## SrVNiAs₂ (I4̄m2, tetragonal)
PBEsol results
calculated band gap E_g: 0.00 eV

## CaZnGa₂Al (F222, orthorhombic)
r2SCAN+SOC results
density of states N(E) averaged over approximately E_F ± 0.4 eV: 0.199 states/eV per atom

## PtSSe (R-3m)
sX-LDA results
remark: doubtful: the gap is so narrow that the bands may be crossed or inverted
calculated band gap E_g: 0.14 eV

## CaAl₂Se₄ (I4̄, tetragonal)
HSE06 results
lowest optical phonon frequency at Γ (imaginary shown as negative): 74.13 cm^-1